First-principles data

Within HSE06-D3(BJ)//r2SCAN+rVV10, the reaction Mo(NtBu)2(NMe2)2 → MoC12H30N4* (in which the surface's N-Si bond parts; Mo(NtBu)2(NMe2)2 = bis(tert-butylimido)bis(dimethylamido)molybdenum) on a-Si₃N₄ slab terminated by NH₂ (4.3 nm⁻²) and NH (4.3 nm⁻²) (2.33 nm² cell) (remark: r2SCAN+rVV10 missed its lab check on barriers; its edge-sharing tetrahedra may be unusually reactive; one patch of a glass that a learned potential made; the slab has a lower form) is found to have an activation barrier relative to the adsorbed state of 1.31 eV and an ETS − E(separated reactants) of 0.10 eV.
a N3≡Ga• dangling bond near the Si₃N₄/Al₀.₂₅Ga₀.₇₅N polar-face interfaces (0.6 Å into the Al0.25Ga0.75N from interface 1, the metal face, (0001), of Al0.25Ga0.75N against Si3N4) was studied in TASK (remark: one site in one model; a metastable level in HSE06; the defect moves or rebonds away from this site; the same calculation in HSE06 failed its lab check on Si and SiC), where its Fermi level position above the Al₀.₂₅Ga₀.₇₅N VBM where the stable charge state changes between 0 and -1 equals 2.07 eV.
Within r2SCAN, a Zn atom (bonded to 4 O at 1.90 to 2.03 Å) in amorphous Ga-Zn oxide (Ga:Zn = 2:1) (defect-free, quenched sample 1) (remark: such values missed their lab check; a learned potential made the glass) is found to have a QCC C_Q for Zn-67 of 31.7 MHz and a quadrupolar asymmetry parameter ηQ of 0.48.
the transition state in the aqueous oxidation of the Si-Ge bond of SiH2(GeH3)-GeH3 (a cluster model of SiGe) by H2SO5 (3 further explicit waters, etchant at 1 mol/L, its parts already together, one-step oxidation; at this point: Si-O forms, Ge-O forms, Si-Ge breaks, O-O breaks and 2 H transfers) was studied in B3LYP-D4/C-PCM, where its d(Si–Ge) for the bond to the leaving group equals 2.490 Å, its absolute value of the imaginary frequency equals 573 cm-1, its d(Si–O) of the forming bond equals 2.071 Å and its angle θ between the incipient bond and the bond to the leaving group (LG) equals 72 degrees.
Within HSE06, a •Si≡C3 center with H added close to the interface of SiO₂ with (11̄00)-oriented 4H-SiC (0.4 Å into the 4H-SiC from interface 2) (remark: one site in one model; shallow levels aren't counted; a lower structure may be missing; the defect moves or rebonds away from this site) is found to have a thermodynamically stable charge state with EF at the 4H-SiC valence band maximum of 1 e and an equilibrium charge state at EF = EC in 4H-SiC of 0.00 e.
Within transition-state theory on r2SCAN+rVV10, the reaction MoO2Cl2 → MoO2Cl2* (between the inhibitors) at a full inhibitor layer of acetylacetone (enol) (bound by Hacac → C5H7O2* + ½ H2; 3.4 per nm²), less one molecule per cell, on bare TiN(100) (1.78 nm² cell, gas at 10 Pa) (remark: not checked against measurements; from a constrained structure, not a true saddle; the adsorbed precursor is ionized, so this holds only at about one per cell; the top may be a constrained point on the way into the layer; with estimated vibrations) is found to have a log10(r_net / s⁻¹) per site at 250 °C, competing reactions neglected of 4.2, a log10(r_net / s⁻¹) per site at 400 °C, competing reactions neglected of 4.2 and a log10(r_net / s⁻¹) per site at 550 °C, competing reactions neglected of 4.1.
Within RPBE ΔSCF on r2SCAN+rVV10 geometries, a surface Co atom (bonded to 9 Co, and to F of the adsorbate; level with the adsorbate-free surface's top heavy atom; one of 6 alike) beside reacted ClF3 (split into Cl (on Co) and 3 × F (on Co)) on bare Co(0001) surface (coverage 1.19 per nm²) (remark: its lab check passed, but had no case like this; other products may be lower; about the mean of a spin-split line) is found to have a ΔBE(Co 2p3/2) vs. the substrate peak of -0.16 eV.
h-BN-like GaN with 16.7% B substitution on the cation sublattice, layers constrained to be planar (clamped to the wurtzite phase's (0001) plane at 0% biaxial strain, one quasi-random Ga40B8N48 cell) was studied in HSE06 on r2SCAN+rVV10 geometries (remark: this method missed its lab check), where its calculated energy band gap (counting any defect levels) equals 3.24 eV.
the reaction MoO(acac)2(OH)* → MoO(acac)2* + OH* on Mo(321) (acac: acetylacetonate) was studied in harmonic transition-state theory on optB88-vdW//rev-vdW-DF2 (remark: the same calculation in rev-vdW-DF2 missed its lab check on barriers), where its log₁₀ of the forward rate constant kf (s⁻¹) at 200 °C equals 10.8, its log₁₀ of the forward rate constant kf (s⁻¹) at 300 °C equals 11.1, its log₁₀ of the forward rate constant kf (s⁻¹) at 400 °C equals 11.3 and its log10 of the site-normalized backward rate constant in s⁻¹ at unit coverages, 300 °C equals 4.6.
Within r2SCAN, an O atom (bonded to 1 Ga and 3 Zn; 3.14 Å from the defect) at an O vacancy (charge 0; the missing O was bonded to 3 Ga; nearest metals Ga at 1.5 Å, Ga at 1.7 Å, Ga at 2.7 Å, Zn at 3.1 Å and Zn at 3.2 Å) in a-Ga-Zn-O (cation ratio Ga:Zn = 1:1) (remark: not checked against measurements; a learned potential made the glass; with the core hole its sign may differ) is found to have an initial-state O 1s core-level binding energy shift relative to the O average in the defect-free film of -0.17 eV and a ΔEB(O 1s, initial state) with respect to the same site in the defect-free cell of -0.06 eV.
Within r2SCAN+rVV10//rev-vdW-DF2, Al(C₂H₅)F* → Al(C₂H₅)* + F* on the Al-terminated RuAl(100) surface (remark: the same calculation in rev-vdW-DF2 missed its lab check) is found to have a forward barrier Ea,fwd, referenced to the adsorbed reactant of 1.11 eV.
Within BEEF-vdW on rescaled rev-vdW-DF2 geometries, a single substitutional In impurity in the surface plane of Pd(111) (remark: the same calculation in rev-vdW-DF2 missed its lab check on pure metals) is found to have an energy change on replacing one palladium atom with indium drawn from gaseous InH₃ less 3/2 H₂, the removed atom going to solid palladium of -4.23 eV and an E_seg (vs. equivalent site 4.5 Å deep, negative when this site is preferred) of -0.23 eV.
aqueous [Cu(NH3)6]²⁺ (octahedral, doublet) was studied in B3LYP-D4/C-PCM with no outer waters, where its N–H bond length for the most positively charged H equals 1.023 Å, its zero-point vibrational energy (ZPVE) equals 591.0 kJ/mol and its number of atoms directly bonded to the copper atom equals 6.
Within HSE06, V_Zn in wurtzite zinc(II) oxide (P6₃mc) (net spin 2 μB at charge 0 and 1 μB at charge -1) is found to have a trap level Et − Ev (0/−1) of 0.75 eV and a trap depth Ec − Et (0/−1) of 1.79 eV.
The reaction Al(HCOO)* + 2 F* → Al vacancy + AlF2(HCOO)(g) at a top Al atom (originally bonded to 5 F) on α-AlF3(01-12) at its fivefold site (1.92 nm² cell) was studied in rev-vdW-DF2//r2SCAN+rVV10 (remark: not checked against measurements), where its energy cost of releasing the etch product from the surface into the gas phase equals 5.47 eV.
Within PBEsol + transition-state theory with r2SCAN vibrations, zirconium trialuminide (Al₃Zr) (I4/mmm) (stoichiometric crystal, D023 structure) (remark: the same calculation in r2SCAN missed its lab check on diffusion in compounds; a lower path may exist) is found to have an Ea(Al, ∥ c, 300 °C) for net transport, non-tracer of 2.75 eV, a log₁₀ of the c-axis Al diffusivity for net mass transport (not the tracer diffusivity) in cm²/s at 100 °C of -38.5, a log₁₀ of the c-axis Al diffusivity for net mass transport (not the tracer diffusivity) in cm²/s at 300 °C of -25.5 and a log₁₀ of the c-axis Al diffusivity for net mass transport (not the tracer diffusivity) in cm²/s at 400 °C of -21.9.
The etch step (*O)3SiF + ClF3(g) → (*O)2SiF2 + *OClF2 (ClF3 breaking the Si-O back bond) on a-SiO₂ with 4.1 surface OH sites per nm² (at the Si that starts bonded to F at 1.59, O at 1.60, O at 1.61 and O at 1.63 Å, whose 1.63 Å bond breaks, 1.45 nm² cell) was studied in HSE06-D3(BJ)//r2SCAN+rVV10 with a CCSD(T) cluster correction (remark: r2SCAN+rVV10 missed its lab check on barriers; a lower path may exist; one patch of a glass that a learned potential made; one site of one small amorphous model; the reference surface relaxed to a lower form; the surface is metastable, as it has a lower form), where its Ea (from the adsorbed state) equals 1.02 eV, its relative TS energy (separated reactants = 0) equals 0.44 eV, its reverse barrier height equals 1.68 eV and its overall activation energy (maximum energy increase from any state to any subsequent state) equals 1.02 eV.
WF₆ on clean Ge(100)-p(2×2) with buckled dimers (coverage 0.78 per nm², intact) was studied in ωB97M-V//r2SCAN+rVV10 (remark: the same calculation in r2SCAN+rVV10 missed its lab check; partly dissociated, with a bond stretched by over 18%), where its energy of adsorption, negative when adsorption is favorable equals -0.89 eV.
The band of the wag of OH2 bonded to Ga (mixed with the bend of OH bonded to Ga; the lower in wavenumber of 2 such; one mode per cell) on GaN(0001) surface with 75% of the surface Ga sites terminated by OH and 25% by H₂O (1.0 nm² cell) was studied in rev-vdW-DF2 (remark: the slab has an unscreened polarization field), where its harmonic normal-mode frequency equals 1002 cm-1.
Within PBE0-D3(BJ)//ωB97X-D3(BJ), the gas-phase abstraction Ir(MeCp)(chd) + NH2 → Ir(cyclo[CH2CHCHCHCHCH])(MeCp) + NH3 (chd: 1,3-cyclohexadiene) (remark: the same calculation in ωB97M-V missed its lab check on transition metals' reaction enthalpies) is found to have a heat of reaction ΔH at 298 K of -73.9 kJ/mol.
The ligand transfer F* + Hhfac → hfac* + HF, which hands hfac to the added Zr atom (originally bonded to 6 F) on β-ZrF4(100) with one added ZrF4 unit (1.54 nm² cell) was studied in ωB97M-V//r2SCAN+rVV10 (remark: not checked against measurements), where its reactant adsorption energy before reaction (negative means binding) equals -1.13 eV, its reaction energy from the separated reactants to the separated products equals -0.59 eV and its reaction energy from the separated reactants to the adsorbed products, before desorption equals -0.21 eV.
A Zn atom (bonded to 4 O at 1.93 to 2.10 Å) in amorphous InGaZnO4 of low density (5.24 g/cm³) (defect-free, quenched sample 7) was studied in HSE06 on r2SCAN geometries (remark: such values missed their lab check; a learned potential made the glass), where its QCC C_Q for Zn-67 equals 21.0 MHz.
Within HSE06 on r2SCAN geometries, an O atom (bonded to 3 In and 2 Zn at 2.11 to 2.32 Å) in a-In-Zn-O (cation ratio In:Zn = 2:1) (defect-free, quenched sample 1) (remark: such values missed their lab check; a learned potential made the glass; the sign means little, as η is near 1) is found to have a ¹⁷O quadrupole coupling C_Q (eQV_zz/h) of 2.12 MHz.
Within ωB97X-D3(BJ), the gas-phase silylation SiH2Cl2 + SiH2Cl2 → SiHCl2SiHCl2 + H2 is found to have an entropy of reaction at 298 K and 1 bar of -41.6 J/(mol K) and a ZPE contribution to the enthalpy of reaction of -15.0 kJ/mol.
CsCl-type ruthenium monosilicide (r2SCAN structure) was studied in LAK, where its G/A (ballistic) across (001) equals 0.434 ×10¹⁵ S/m², its G/A (ballistic) across (110) equals 0.431 ×10¹⁵ S/m² and its G/A (ballistic) across (111) equals 0.436 ×10¹⁵ S/m².
Within r2SCAN molecular dynamics, a PKA on the C sublattice of carbon (C) (Fd3̄m) (bonded to 4 C, 184-atom cell at 0 K, kicked about 3° off [110], 37° from pointing at a bonded neighbour, on a line that passes 0.1 Å from the C atom 2.5 Å ahead, one trajectory after a recoil of 61.6 eV) is found to have a residual C vacancy count of 2, a final N_int + N_off-site + N_antisite of 4, a N_repl (same-species replacements) of 1 and a distance between the initial and final positions of the primary knock-on atom (PKA) of 3.8 Å.
Within DLPNO-CCSD(T)/CBS//B3LYP-D4 plus ωB97M-V/SMD solvation, Si–C scission (cluster: Si(OSiH₃)₃-CH₃, model for: low-k OSG, etchant: aq. OH⁻) (3 further explicit waters, etchant at 1 mol/L, associative path) (remark: this method missed its lab check) is found to have a reactant-complex free energy at 25 °C, referenced to the free reactants of 41.7 kJ/mol, a Gibbs free energy of the first transition state (Si-O bond formation) relative to the separated reactants at 25 °C of 68.0 kJ/mol, a ΔG(separated reactants → intermediate adduct) at 25 °C of 25.6 kJ/mol, a Gibbs energy at 25 °C of the second transition state, where the Si–C bond is cleaved and hydrogen is transferred, referenced to infinitely separated reactants of 139.7 kJ/mol and a Gibbs energy ΔG of the post-reactive complex relative to the reactants at infinite separation (25 °C) of -106.7 kJ/mol.
gaseous Ni(CO)3(NH3) (name: amminetricarbonylnickel) was studied in binary-encounter-Bethe (BEB) theory on Hartree-Fock orbitals with an ωB97M-V threshold (remark: not checked against measurements; its ionization threshold is unsure; Hartree-Fock's electronic state may differ from DFT's), where its Maxwellian-averaged ionization rate coefficient at an electron temperature of 2 eV equals 4.8e-16 m³/s, its Maxwellian-averaged ionization rate coefficient at an electron temperature of 3 eV equals 2.7e-15 m³/s, its Maxwellian-averaged ionization rate coefficient at an electron temperature of 5 eV equals 1.5e-14 m³/s and its Maxwellian-averaged ionization rate coefficient at an electron temperature of 10 eV equals 7.7e-14 m³/s.
Within r2SCAN, antipolar orthorhombic (Pbca) ZrO2 with Mg on 3.12% of the cation sites and compensating vacancies on 1.56% of the O sites (clamped to the polar phase's (111) plane at +1% biaxial strain, in its own lowest orientation, one quasi-random Zr31MgO63 cell) (remark: not checked against measurements) is found to have a calculated energy band gap (counting any defect levels) of 4.08 eV.
BCl₃ + SiH₄ → BCl₂SiH₃ + HCl (silylation, gas phase) was studied in ωB97M-V//ωB97X-D3(BJ) (remark: not checked against measurements), where its heat of reaction ΔH at 298 K equals 94.2 kJ/mol, its reaction free energy ΔG at 100 °C and 1 bar equals 81.2 kJ/mol, its reaction free energy ΔG at 200 °C and 1 bar equals 77.9 kJ/mol, its reaction free energy ΔG at 300 °C and 1 bar equals 74.5 kJ/mol and its reaction free energy ΔG at 400 °C and 1 bar equals 71.0 kJ/mol.
IrH(PF₃)₄ adsorbed on Si-terminated IrSi(011) (axes b < a < c) was studied in optB88-vdW//rev-vdW-DF2 (remark: the same calculation in rev-vdW-DF2 missed its lab check), where its Ead (negative = bound) equals -1.18 eV and its formation energy relative to Ir(s), HF(g), PH₃(g) and H₂(g) equals -9.32 eV.
Within PBE0-D3(BJ), the gas-phase reaction ZrF(NMe2)3 → ZrF(NMe2)2 + NMe2 is found to have a d(Zr-N) to the leaving ligand in the reactant of 2.033 Å, a total Wiberg-Mayer bond order to the leaving ligand of 0.99, a reciprocal of the compliance constant of the bond that breaks of 292 N/m, a q_Bader(leaving ligand) in the reactant of -0.57 e and an electronic dissociation energy with fragments kept at their geometries in the reactant of 394 kJ/mol.